formula & system & theory & remark & result \\
\hline
aqueous etch step in which F⁻ breaks the Si-O bond of Si(OH)3-OH & no further explicit waters, etchant at 1 mol/L, associative path & LC-ωPBE-D3(BJ)/SMD//B3LYP-D4 & this method missed its lab check; the change with temperature is unreliable; with so few waters the barrier may be far off & common logarithm of the transition-state theory (TST) rate per bond per second in 1 molar etchant at 80 °C 3.3 \\
Si–Si bond oxidation in SiH(SiH3)2-SiH3 (Si cluster model) by aqueous HO2⁻ & 1 further explicit water, etchant at 1 mol/L, multistep oxidation & DLPNO-CCSD(T)/CBS//B3LYP-D4 plus ωB97M-V/SMD solvation & this method missed its lab check; the change with temperature is unreliable; with so few waters the barrier may be far off & common logarithm of the transition-state theory (TST) rate per bond per second in 1 molar etchant at 80 °C 6.7 \\
aqueous oxidation of the Si-Sb bond of SiF3-SbH2 (a cluster model of antimony-doped silicon) by HO2⁻ & 3 further explicit waters, etchant at 1 mol/L, multistep oxidation & ωB97M-V/C-PCM//B3LYP-D4 & this method missed its lab check; the change with temperature is unreliable & common logarithm of the transition-state theory (TST) rate per bond per second in 1 molar etchant at 80 °C 8.3 \\
aqueous-phase Si–As bond cleavage of SiF3–AsH2 by the HF2⁻ anion (cluster model of Si doped with As) & 3 further explicit waters, etchant at 1 mol/L, associative path & ωB97M-V/C-PCM//B3LYP-D4 & this method missed its lab check; the change with temperature is unreliable; rough, as its top isn't a saddle & common logarithm of the transition-state theory (TST) rate per bond per second in 1 molar etchant at 80 °C 5.6 \\
OH⁻ attack on Si(SiH3)3–Br (molecular model of silicon after a halogen etch) in water with rupture of the Si–Br bond & no further explicit waters, etchant at 1 mol/L, direct path with no adduct & LC-ωPBE-D3(BJ)/SMD//B3LYP-D4 & this method missed its lab check; the change with temperature is unreliable; rough, as its top isn't a saddle; with so few waters the barrier may be far off & common logarithm of the transition-state theory (TST) rate per bond per second in 1 molar etchant at 80 °C 8.7 \\
GeH2(OH)-SnH3 + CH3C(O)OOH reaction in water (Ge-Sn bond oxidation, cluster model of GeSn) & 3 further explicit waters, etchant at 1 mol/L, one-step oxidation & PBE0-D3(BJ)/SMD//B3LYP-D4 & this method missed its lab check; another saddle is lower in this method & common logarithm of the transition-state theory (TST) rate per bond per second in 1 molar etchant at 25 °C -6.1 \\
H3PO4-mediated Sn–O bond scission in the SnO2 model cluster SnF3-OSn(OH)3 in water & 3 further explicit waters, etchant at 1 mol/L, a path on which the metal first binds the new group & PBE0-D3(BJ)/SMD//B3LYP-D4 & this method missed its lab check; the change with temperature is unreliable; rough, as its top isn't a saddle; the metal has fewer neighbors than in many solids, so may react far more easily than its film; the metal may hold too few waters; ωB97M-V's barriers on metals are below measured ones; forms with a further bridge, which can be much lower, were left out & common logarithm of the transition-state theory (TST) rate per bond per second in 1 molar etchant at 80 °C 3.3; common logarithm of the transition-state theory (TST) rate per bond per second in 1 molar etchant at 160 °C 4.9 \\
aqueous oxidation of the Si-Sb bond of SiF3-SbH2 (a cluster model of antimony-doped silicon) by peracetic acid & 3 further explicit waters, etchant at 1 mol/L, multistep oxidation & ωB97M-V/C-PCM//B3LYP-D4 & this method missed its lab check; the change with temperature is unreliable & common logarithm of the transition-state theory (TST) rate per bond per second in 1 molar etchant at 80 °C 1.3 \\
F⁻-mediated splitting of Ti(OH)3-OTi(OH)3 (TiO2 model cluster) at its Ti–O bond under aqueous conditions & 1 further explicit water, etchant at 1 mol/L, a path on which the metal first binds the new group & r2SCAN-D4/SMD//B3LYP-D4 & this method missed its lab check; the change with temperature is unreliable; the metal has fewer neighbors than in many solids, so may react far more easily than its film; the metal may hold too few waters; with so few waters the barrier may be far off; ωB97M-V's barriers on metals are below measured ones; forms with a further bridge, which can be much lower, were left out & common logarithm of the transition-state theory (TST) rate per bond per second in 1 molar etchant at 80 °C 6.6 \\
aqueous cleavage of the Si-O bond of Si(OH)2-O in the ring Si(OH)2O(SiH2O) (a cluster model of strained SiO2) by OH⁻ with N(CH3)4⁺ & 3 further explicit waters, etchant at 1 mol/L, its parts already together, associative path & r2SCAN-D4/SMD//B3LYP-D4 & this method missed its lab check; the change with temperature is unreliable & log10 of the reaction rate per bond in 1/s from the Eyring equation at 80 °C with the preassociated etchant complex at 1 M 8.3 \\
aqueous AlCl2(H2O)-NHAl(OH)2(H2O) + HF + H3O⁺ reaction (Al–N cleavage, AlN cluster model) & 3 further explicit waters, etchant at 1 mol/L, its parts already together, a path on which the metal first binds the new group & ωB97M-V/C-PCM//B3LYP-D4 & this method missed its lab check; the change with temperature is unreliable; the metal has fewer neighbors than in many solids, so may react far more easily than its film; the metal may hold too few waters; ωB97M-V's barriers on metals are below measured ones; forms with a further bridge, which can be much lower, were left out & log10 of the reaction rate per bond in 1/s from the Eyring equation at 80 °C with the preassociated etchant complex at 1 M 4.4 \\
wet-etch step in which aqueous HF2⁻ breaks the Ge-H bond of SiGe (modeled as the cluster Ge(GeH3)(SiH3)2-H) & 3 further explicit waters, etchant at 1 mol/L, direct path with no adduct & r2SCAN-D4/SMD//B3LYP-D4 & this method missed its lab check; the change with temperature is unreliable; ωB97M-V's barriers for Ge and SiGe are far above those from measured etch rates & common logarithm of the transition-state theory (TST) rate per bond per second in 1 molar etchant at 80 °C -7.1 \\
aqueous cleavage of the Si-O bond of SiF3-OAl(OH)3⁻ (a cluster model of a silicate of Al) by HF with H3O⁺ & 3 further explicit waters, etchant at 1 mol/L, its parts already together, associative path & PBE0-D3(BJ)/SMD//B3LYP-D4 & this method missed its lab check; the change with temperature is unreliable; the metal has fewer neighbors than in many solids, so may react far more easily than its film; the metal may hold too few waters; forms with a further bridge, which can be much lower, were left out & log10 of the reaction rate per bond in 1/s from the Eyring equation at 80 °C with the preassociated etchant complex at 1 M 6.9 \\
HF-mediated Ti–O bond scission in the TiO2 model cluster Ti(OH)F2-OTi(OH)3 in water & 3 further explicit waters, etchant at 1 mol/L, a path on which the metal first binds the new group & ωB97M-V/C-PCM//B3LYP-D4 & this method missed its lab check; the change with temperature is unreliable; rough, as its top isn't a saddle; the metal has fewer neighbors than in many solids, so may react far more easily than its film; the metal may hold too few waters; ωB97M-V's barriers on metals are below measured ones; forms with a further bridge, which can be much lower, were left out & common logarithm of the transition-state theory (TST) rate per bond per second in 1 molar etchant at 80 °C 0.7 \\
the aqueous cleavage of the Si-Cl bond of SiH(SiH3)2-Cl (a cluster model of silicon after a halogen's etch) by HF2⁻ & 3 further explicit waters, etchant at 1 mol/L, associative path & PBE0-D3(BJ)/SMD//B3LYP-D4 & this method missed its lab check; the change with temperature is unreliable; rough, as its top isn't a saddle & common logarithm of the transition-state theory (TST) rate per bond per second in 1 molar etchant at 80 °C 6.7 \\
attack of aqueous OH⁻, accompanied by N(CH3)4⁺, that breaks the Ge–Ge bond of the Ge cluster model Ge(GeH3)2(OH)-GeH3 & 3 further explicit waters, etchant at 1 mol/L, its parts already together, direct path with no adduct & r2SCAN-D4/SMD//B3LYP-D4 & this method missed its lab check; the change with temperature is unreliable; ωB97M-V's barriers for Ge and SiGe are far above those from measured etch rates & log10 of the reaction rate per bond in 1/s from the Eyring equation at 80 °C with the preassociated etchant complex at 1 M 0.4 \\
silicon nitride Si-N scission by HF2⁻ with NH4⁺ (aqueous, cluster model Si(NH2)F2-N(SiH3)2) & 3 further explicit waters, etchant at 1 mol/L, its parts already together, associative path & r2SCAN-D4/SMD//B3LYP-D4 & this method missed its lab check; the change with temperature is unreliable; probably overstates the barrier, as another protonated group would leave first; ωB97M-V's Si-N barriers are far below those from measured etch rates & log10 of the reaction rate per bond in 1/s from the Eyring equation at 80 °C with the preassociated etchant complex at 1 M 7.0 \\
aqueous cleavage of the Si-O bond of Si-OH at a bridgehead of the cage Si(OSiH2O)3SiH (a cluster model of SiO2) by acid hydrolysis with H3O⁺ & 3 further explicit waters, etchant at 1 mol/L, associative path & PBE0-D3(BJ)/SMD//B3LYP-D4 & this method missed its lab check; the change with temperature is unreliable; probably too high, as the hydronium must stay beside the bond & common logarithm of the transition-state theory (TST) rate per bond per second in 1 molar etchant at 80 °C -1.4; common logarithm of the transition-state theory (TST) rate per bond per second in 1 molar etchant at 160 °C -0.7 \\
H3PO4-mediated Sc–O bond scission in the Sc2O3 model cluster ScCl2(H2O)-OSc(OH)2(H2O) in water & 3 further explicit waters, etchant at 1 mol/L, a path on which the metal first binds the new group & r2SCAN-D4/SMD//B3LYP-D4 & this method missed its lab check; the change with temperature is unreliable; the metal has fewer neighbors than in many solids, so may react far more easily than its film; the metal may hold too few waters; ωB97M-V's barriers on metals are below measured ones; forms with a further bridge, which can be much lower, were left out & common logarithm of the transition-state theory (TST) rate per bond per second in 1 molar etchant at 80 °C 7.1; common logarithm of the transition-state theory (TST) rate per bond per second in 1 molar etchant at 160 °C 7.9 \\
the aqueous cleavage of the Mo-O bond of MoO2(OH)-OMoO2OH (a cluster model of MoO3) by HF & 4 further explicit waters, etchant at 1 mol/L, a path on which the metal first binds the new group & r2SCAN-D4/SMD//B3LYP-D4 & this method missed its lab check; the change with temperature is unreliable; the metal has fewer neighbors than in many solids, so may react far more easily than its film; the metal may hold too few waters; ωB97M-V's barriers on metals are below measured ones; forms with a further bridge, which can be much lower, were left out & common logarithm of the transition-state theory (TST) rate per bond per second in 1 molar etchant at 80 °C 6.7 \\
aqueous cleavage of the Si-O bond of Si(OH)2-O in the ring Si(OH)2O(SiH2O) (a cluster model of strained SiO2) by HO2⁻ (keeping its O-O bond) & 3 further explicit waters, etchant at 1 mol/L, associative path & PBE0-D3(BJ)/SMD//B3LYP-D4 & this method missed its lab check; the change with temperature is unreliable; another of the molecules may react from a side branch more easily & common logarithm of the transition-state theory (TST) rate per bond per second in 1 molar etchant at 80 °C 7.2 \\
combined attack of H3PO4 and H3O⁺ on Si(OH)3–OB(OH)2 with Si–O bond rupture in water (molecular model of borosilicate glass) & 3 further explicit waters, etchant at 1 mol/L, its parts already together, associative path & LC-ωPBE-D3(BJ)/SMD//B3LYP-D4 & this method missed its lab check; the change with temperature is unreliable & log10 of the reaction rate per bond in 1/s from the Eyring equation at 80 °C with the preassociated etchant complex at 1 M 1.2; log10 of the reaction rate per bond in 1/s from the Eyring equation at 160 °C with the preassociated etchant complex at 1 M 1.0 \\
splitting of the Si–H bond of the silicon-mimicking cluster Si(SiH3)(OH)2-H by a water molecule with NH3 assisting in aqueous media & 3 further explicit waters, etchant at 1 mol/L, associative path & ωB97M-V/C-PCM//B3LYP-D4 & this method missed its lab check; the change with temperature is unreliable & common logarithm of the transition-state theory (TST) rate per bond per second in 1 molar etchant at 80 °C 0.7 \\
reaction in water in which H2O2 oxidizes the Si–H bond of SiH(SiH3)2–H (a molecular model of silicon) & no further explicit waters, etchant at 1 mol/L, one-step oxidation & r2SCAN-D4/SMD//B3LYP-D4 & this method missed its lab check; the change with temperature is unreliable; another saddle is lower in this method & common logarithm of the transition-state theory (TST) rate per bond per second in 1 molar etchant at 80 °C -10.4 \\
breaking of the Si-O bond in a cluster model of SiO2, Si(OSiH3)(OH)2-OSiH3, on reaction with HF2⁻ in the aqueous phase & 6 further explicit waters, etchant at 1 mol/L, associative path & ωB97M-V/C-PCM//B3LYP-D4 & this method missed its lab check; the change with temperature is unreliable & common logarithm of the transition-state theory (TST) rate per bond per second in 1 molar etchant at 80 °C 3.4 \\
aqueous oxidation of the Si-As bond of SiH2(OH)-AsH2 (a cluster model of arsenic-doped silicon) by H2O2 with NH3 & 3 further explicit waters, etchant at 1 mol/L, its parts already together, multistep oxidation & r2SCAN-D4/SMD//B3LYP-D4 & this method missed its lab check; the change with temperature is unreliable & log10 of the reaction rate per bond in 1/s from the Eyring equation at 80 °C with the preassociated etchant complex at 1 M 5.8 \\
the aqueous cleavage of the Ge-H bond of GeH3-H by NH2O⁻ & 3 further explicit waters, etchant at 1 mol/L, direct path with no adduct & r2SCAN-D4/SMD//B3LYP-D4 & this method missed its lab check; the change with temperature is unreliable; a lower path may exist; ωB97M-V's barriers for Ge and SiGe are far above those from measured etch rates & common logarithm of the transition-state theory (TST) rate per bond per second in 1 molar etchant at 80 °C -6.3 \\
breaking of the Si-O bond in a cluster model of SiO2, SiF3-OSiH3, on reaction with OH⁻ in the aqueous phase & 1 further explicit water, etchant at 1 mol/L, associative path & DLPNO-CCSD(T)/CBS//B3LYP-D4 plus ωB97M-V/SMD solvation & this method missed its lab check; the change with temperature is unreliable; with so few waters the barrier may be far off & common logarithm of the transition-state theory (TST) rate per bond per second in 1 molar etchant at 80 °C 0.3 \\
aqueous-phase hydrolysis of the Al-O linkage by water in the AlCl2(H2O)-OAl(OH)2(H2O) cluster representing Al2O3 & 3 further explicit waters, in pure water, hydrolysis & ωB97M-V/C-PCM//B3LYP-D4 & this method missed its lab check; the change with temperature is unreliable; the metal has fewer neighbors than in many solids, so may react far more easily than its film; the metal may hold too few waters; ωB97M-V's barriers on metals are below measured ones; forms with a further bridge, which can be much lower, were left out & log₁₀(k_TST/s⁻¹) per bond (pure H₂O, 80 °C) 4.6; log₁₀(k_TST/s⁻¹) per bond (pure H₂O, 160 °C) 6.2 \\
Si–N bond-breaking reaction of Si(NHSiH3)2(NH2)-NHSiH3 (a cluster representing silicon nitride) with F⁻ and NH4⁺ in water & 3 further explicit waters, etchant at 1 mol/L, its parts already together, associative path & PBE0-D3(BJ)/SMD//B3LYP-D4 & this method missed its lab check; the change with temperature is unreliable; probably overstates the barrier, as another protonated group would leave first; ωB97M-V's Si-N barriers are far below those from measured etch rates & log10 of the reaction rate per bond in 1/s from the Eyring equation at 80 °C with the preassociated etchant complex at 1 M 3.7 \\
the aqueous cleavage of the Ge-O bond of GeF3-OSiH3 (a cluster model of SiGe's oxide) by HF with H3O⁺ & 3 further explicit waters, etchant at 1 mol/L, its parts already together, associative path & ωB97M-V/C-PCM//B3LYP-D4 & this method missed its lab check; the change with temperature is unreliable; the vibrations don't confirm a saddle & log10 of the reaction rate per bond in 1/s from the Eyring equation at 80 °C with the preassociated etchant complex at 1 M 4.8 \\
the aqueous cleavage of the Cd-Se bond of Cd(OH)(H2O)2-SeH (a cluster model of CdSe) by HBr & 3 further explicit waters, etchant at 1 mol/L, its parts already together, a path on which the metal first binds the new group & ωB97M-V/C-PCM//B3LYP-D4 & this method missed its lab check; the change with temperature is unreliable; the metal has fewer neighbors than in many solids, so may react far more easily than its film; the metal may hold too few waters; ωB97M-V's barriers on metals are below measured ones & log10 of the reaction rate per bond in 1/s from the Eyring equation at 80 °C with the preassociated etchant complex at 1 M 5.3 \\